crystal, space group, functional, computed band gap [eV]
yttrium orthoaluminate, Pnma, r2SCAN, 6.25
Li5SbO5, C2/m, DD-r2SCANH with spin-orbit coupling, 6.77
potassium nitrate, R3m, HSE06, 5.12
cubic antiperovskite Rb3OBr, -, DD-r2SCANH with spin-orbit coupling, 3.30
bismuth oxysulfide, Pnnm, HSE06, 1.53
SrHfN2, P4/nmm, HSE06, 2.65
Na3HO, Pm-3m, r2SCAN, 3.06
La2GeBr2, R-3m, HSE06+D3, 0.69